DFT results

ThReI (R-3m)
functional: r2SCAN+rVV10
avg. Bader charge (Th): 1.78 e
avg. Bader charge (Re): -1.13 e
avg. Bader charge (I): -0.65 e

RbSiTe3 (P-1)
functional: r2SCAN+rVV10
avg. Bader charge (Rb): 0.80 e
avg. Bader charge (Si): 0.87 e
avg. Bader charge (Te): -0.56 e

KMg3AlSi3O10(OH)2 (P1)
functional: DFT (r2SCAN)
avg. Bader charge (K): 0.90 e
avg. Bader charge (Mg): 1.76 e
avg. Bader charge (Al): 2.57 e
avg. Bader charge (H): 0.55 e
avg. Bader charge (Si): 3.33 e
avg. Bader charge (O): -1.65 e

Ba2Ag3In5 (Ibam)
functional: DFT (r2SCAN)
avg. Bader charge (Ba): 1.27 e
avg. Bader charge (Ag): -0.63 e
avg. Bader charge (In): -0.13 e

Hf2Ti3Sn (Fmmm)
functional: DFT (r2SCAN)
avg. Bader charge (Hf): 0.44 e
avg. Bader charge (Ti): 0.26 e
avg. Bader charge (Sn): -1.60 e

Sc2PdGa (Pmma)
functional: DFT (r2SCAN)
avg. Bader charge (Sc): 1.51 e
avg. Bader charge (Pd): -1.69 e
avg. Bader charge (Ga): -1.32 e

Sr2Pd3Al9 (C2/c)
functional: DFT (r2SCAN)
avg. Bader charge (Sr): 1.19 e
avg. Bader charge (Pd): -3.10 e
avg. Bader charge (Al): 0.77 e

Au2GaBi (R-3m)
functional: DFT (r2SCAN)
avg. Bader charge (Au): -0.64 e
avg. Bader charge (Ga): 0.65 e
avg. Bader charge (Bi): 0.63 e

CaMg4Sn3 (P4/mmm)
functional: DFT (r2SCAN)
avg. Bader charge (Ca): 1.44 e
avg. Bader charge (Mg): 1.50 e
avg. Bader charge (Sn): -2.48 e

CsLiI2 (Cmc21)
functional: r2SCAN+rVV10
avg. Bader charge (Cs): 0.82 e
avg. Bader charge (Li): 0.89 e
avg. Bader charge (I): -0.85 e

Na5Al(PO4)2F2 (P-3)
functional: DFT (r2SCAN)
avg. Bader charge (Na): 0.89 e
avg. Bader charge (Al): 2.63 e
avg. Bader charge (P): 3.88 e
avg. Bader charge (O): -1.63 e
avg. Bader charge (F): -0.90 e

VOF3 (P21/c)
functional: r2SCAN+rVV10
avg. Bader charge (V): 2.47 e
avg. Bader charge (O): -0.77 e
avg. Bader charge (F): -0.57 e

Fr2H2Po (C2/c)
functional: r2SCAN+rVV10
avg. Bader charge (Fr): 0.72 e
avg. Bader charge (H): -0.02 e
avg. Bader charge (Po): -1.40 e

C8H20Cl2CoN4O4 (P-1)
functional: r2SCAN+rVV10
avg. Bader charge (N): -0.73 e
avg. Bader charge (H): 0.18 e
avg. Bader charge (Co): 1.30 e
avg. Bader charge (C): 0.31 e
avg. Bader charge (O): -0.77 e
avg. Bader charge (Cl): -0.71 e

Ti2V2Co (I4/mmm)
functional: DFT (r2SCAN)
avg. Bader charge (Ti): 1.05 e
avg. Bader charge (V): -0.30 e
avg. Bader charge (Co): -1.50 e

Hf2TiIr2In3 (Amm2)
functional: DFT (r2SCAN)
avg. Bader charge (Hf): 1.61 e
avg. Bader charge (Ti): 1.43 e
avg. Bader charge (Ir): -1.91 e
avg. Bader charge (In): -0.28 e